We ran r2SCAN on r2SCAN+rVV10 geometries on a Sn atom (in C6H18N3Sn; bonded to 3 N, and to Ge of the surface) of the adsorbed product of the step Ge-H* + Sn(NMe2)4 → Ge-Sn(NMe2)3* + HNMe2 on hydrogen-passivated Ge(100)-2×1 surface with a single H on every dimer atom (coverage 0.78 per nm²) (remark: the product may have lower forms) and found that its initial-state Bader charge of Sn (no core hole) is 1.64 e, its Q_Bader of Sn (final state, incl. core-hole charge) is 1.71 e and its Bader electrons gained by the adsorbate upon core-hole creation (overestimates the charge transfer) is 0.49.
When Sn on N's site in TiTaN2 (space group I41/amd) (an ordered alloy) is calculated with r2SCAN meta-GGA, the net Bader charge of tin is -0.84 e, the μ(Sn) is 0 μ_B, the Ω_rel is 23.3 Å^3, the shortest Sn-Ti interatomic distance is 2.39 angstrom, the shortest Sn-Ta interatomic distance is 2.50 angstrom and the shortest Sn-N interatomic distance is 2.87 angstrom.
When a Sn atom (in H2Sn; bonded to 2 H, and to 3 Cu of the surface) of reacted SnH4 (split into H2Sn (on Cu) and 2 × H (on Cu)) on bare (111)-oriented copper surface (coverage 1.14 per nm²) is calculated with r2SCAN on r2SCAN+rVV10 geometries (remark: other products may be lower), the initial-state Bader charge of Sn (no core hole) is 0.76 e, the Q_Bader of Sn (final state, incl. core-hole charge) is 0.52 e and the Bader electrons gained by the adsorbate upon core-hole creation (overestimates the charge transfer) is 1.13.
When Sn(i) diffusion in TaN (space group P-6m2) is calculated with r2SCAN meta-GGA, the QTAIM charge of Sn in the ground-state configuration is -0.20 e, the m_Sn, lowest-energy state is 0 μ_B, the relaxation volume Ω_rel of the lowest-energy state is 30.3 Å^3, the closest Sn-N contact in the lowest-energy structure is 2.01 angstrom and the closest Sn-Ta contact in the lowest-energy structure is 2.46 angstrom.